Simulation summary

Formula, Space group, System, Theory, Result, measured
tantalum trisulfide, Cmcm, -, rVV10, computed energy gap 0.0 eV, "TaS3 (orthorhombic, C2221): band gap 0.11 eV (charge-density-wave (Peierls) gap 2Δ, below the Peierls transition, magnetic susceptibility vs temperature)"
YTaGe, I4/mmm, on the lattice of YZrGe, DFT-r2SCAN, ⟨d_NN⟩ 2.909 Å; average Ta-site bond length (8 nearest neighbors) 2.891 Å, -
barium selenide, P6₃/mmc, -, DFT (LDA), bulk modulus 42 GPa, BaSe (Fm-3m): bulk modulus 43 GPa (high-pressure x-ray diffraction)
LiSr₂CuO₄, P4/mmm, -, B3PW91, mean atomic volume 13 Å³/atom, -